[r²SCAN] SnGe2SiO8 in Cmmm, +1.6% uniaxial strain along [010]: unit-cell parameter a = 6.229 angstrom, lattice parameter b = 6.438 angstrom, lattice parameter c = 5.820 angstrom, volumetric mass density = 5.978 g cm⁻³, ⟨dNN⟩ = 1.858 angstrom, distance from germanium to the closest atom in its first coordination shell = 1.902 angstrom